Simulation summary

DFT (PBEsol) run on Na2Au2Sn (R-3m) finished: ρ_calc = 9.23 g cm⁻³, density of states at the Fermi level = 0.29 per eV per atom
a calculation of effective masses (r2SCAN on HSE06+D3's structure, without spin-orbit coupling) run on LaSI (R-3m) finished: mean hole effective mass mh* = 0.96 m_0, electron density-of-states effective mass = 3.86 m_0, effective electron mass mn* in the direction of lowest mass = 0.96 m_0, electron effective mass in the heaviest direction = 17.88 m_0, energy separation to the next conduction band at the CBM = 0.79 eV, valence-band DOS effective mass = 0.91 m_0
DFT (PBEsol) run on HfNb3Ga2C2 (P3m1) finished: phonon-limited TCR at 300 K = 0.39 % per K
DFT (r2SCAN) run on Cs4HgP2 (R-3m) finished: net magnetization = 0.0 μB/atom
hybrid DFT (HSE06) run on LiB3 (P4_2/mmc) finished: calculated smallest direct gap = 2.76 eV
hybrid DFT (HSE06) run on Tl2ZnF4 (I4/mmm) finished: calculated smallest direct gap = 4.79 eV
DFT (r2SCAN) run on LaCr2B6 (Immm) finished: unsigned degree of spin polarisation at EF = 0.0 %
r2SCAN+rVV10 run on Cs2Ni3P3 (P-6m2) finished: ρ_calc = 4.99 g cm⁻³, crystal binding energy relative to isolated atoms = 3.86 eV atom⁻¹, density of states at the Fermi level = 0.515 per eV per atom
r2SCAN+rVV10 run on HBO2 (Cc) finished: net magnetization = 0.0 μB/atom
DFT (r2SCAN) run on Tl2AgCuS2 (P21/m) finished: ρ_calc = 7.51 g cm⁻³, ΔE vs. competing phases = 59 meV/atom, crystal binding energy relative to isolated atoms = 3.08 eV atom⁻¹
DFT (r2SCAN) run on ThPaW2B4 (Pmn21) finished: vF (rms) = 1.95 10⁵ m/s
DFT (r2SCAN) run on CaCoSi (P4/nmm) finished: E_form = -0.5 eV atom⁻¹